Computed values

At the hybrid DFT (HSE06) level, the Heᵢ⁰ defect in CuIr₂Sc₃ (#65) (24-site supercell) shows a N(E) within ~0.4 eV of E_F of 0.376 states/eV per atom. At the DFT (r2SCAN) level, the O_P defect in NiLaP (#194) (site fraction 1/12) shows a N(E) within ~0.4 eV of E_F of 0.473 states/eV per atom. According to DFT (r2SCAN), Co₄Fe₂MnTaAs₄ (#6) has a N(E) within ~0.4 eV of E_F of 0.512 states/eV per atom, a spin polarization near the Fermi level of -9.73 %, a largest single-site spin moment (m_max) of 3.715 μB and an alloy formation enthalpy from the Pmc21 parent compounds MnFeCo₂As₂ and TaFeCo₂As₂ of 1.858 meV atom⁻¹. At the N12 level, NiPd₂CoFe₄ (#123) shows a N(E) within ~0.4 eV of E_F of 0.974 states/eV per atom, a spin polarization near the Fermi level of -60.82 % and a largest single-site spin moment (m_max) of 2.687 μB. At the HISS+SOC level, the Bi_Sb defect (9-fold site) in Ti₂SiSb₃ (#115) (site fraction 1/12) shows a N(E) within ~0.4 eV of E_F of 0.294 states/eV per atom. According to optB88-vdW, the V_Zr⁰ defect (site 1 of 2) in TaZr₂HfSe₈ (#10) (24-site supercell) has a N(E) within ~0.4 eV of E_F of 0.579 states/eV per atom. At the DFT (PBEsol) level, As substituting for Sn in Sc4Ru2GaSn (R-3m) (1 in 4) shows a N(E) within ~0.4 eV of E_F of 0.521 states/eV per atom. At the DFT (r2SCAN) level, the Sbᵢ⁰ defect in MoBaSbO₆ (#149) (27-site supercell) shows a N(E) within ~0.4 eV of E_F of 0.184 states/eV per atom. According to DFT (PBEsol), the S_O defect (site 1 of 2) in Ni₄CaO₈ (#166) (site fraction 1/16) (remark: doubtful: the moment doesn't fit the electron count, so bands are partly filled on this k-mesh) has a N(E) within ~0.4 eV of E_F of 0.509 states/eV per atom, a spin polarization near the Fermi level of 33.62 %, a total magnetic moment per cell of 3.393 μB and a largest single-site spin moment (m_max) of 1.292 μB. At the DFT (r2SCAN) level, IrLa₃O₇ (#63) shows a N(E) within ~0.4 eV of E_F of 0.219 states/eV per atom, a spin polarization near the Fermi level of -77.81 % and a largest single-site spin moment (m_max) of 0.955 μB. At the HSEsol level, Se substituting for B in Hf4In2BN (P-3m1) (1 in 4) shows a N(E) within ~0.4 eV of E_F of 0.285 states/eV per atom. At the HISS level, the In_Pd defect (6-fold site) in Zn₄Pd₁₃La₆ (#229) (site fraction 1/26) shows a N(E) within ~0.4 eV of E_F of 0.287 states/eV per atom. According to DFT (r2SCAN), Zn substituting for Pt (5-fold site) in CaPt2GaSi (Cmme) (1 in 12) (remark: doubtful: the cells may differ in a second way, such as a distortion that only some of them made, so their differences needn't come from the stated change) has a N(E) within ~0.4 eV of E_F of 0.398 states/eV per atom. According to DFT (r2SCAN), the Mo_Ga defect in D03 GaFe₃ (site fraction 1/8) (remark: doubtful) has a N(E) within ~0.4 eV of E_F of 0.692 states/eV per atom, a spin polarization near the Fermi level of -49.25 %, a total magnetic moment per cell of 60.3 μB and a largest single-site spin moment (m_max) of 2.747 μB. According to HISS, the V_Ga⁰ defect (12-fold site) in Ga₆Cu₄La (#187) (33-site supercell) has a N(E) within ~0.4 eV of E_F of 0.232 states/eV per atom. According to DFT (PBEsol), Mg2TiGa (P4/mmm) has a N(E) within ~0.4 eV of E_F of 0.562 states/eV per atom.